Computed values

When O* on Mo(110) with 4.6 pre-adsorbed O* per nm² (1.75 nm² of surface per periodic cell) is calculated with rev-vdW-DF2, the shortest adsorbate-to-substrate O–Mo bond distance is 2.03 Å.